First-principles data

crystal, symmetry, theory, birefringence δ, refr. index
HfO6TaY, P312, "r2SCANh, of the electrons alone, at long wavelengths", 0.191, 1.996
Ga4Se4Si, I-4, "HSEsol, of the electrons alone, at long wavelengths", 0.030, 2.801
C18Si17, Cm, "r2SCAN, of the electrons alone, at long wavelengths", 0.035, 2.578
alpha-zirconium tungstate, -, "r2SCAN, of the electrons alone, at long wavelengths", 0.000, 1.840
F5KNaNbO, Pna21, "r2SCAN, of the electrons alone, at long wavelengths", 0.039, 1.458
O8TiZr3, I-42m, "r2SCAN, of the electrons alone, at long wavelengths", 0.141, 2.292